Simulation summary

When the (001) surface of ScBN2 (C2/m) (4.9 Å film) is calculated with PET-OMAD-S (machine-learned potential), the surface energy is 0.54 J/m².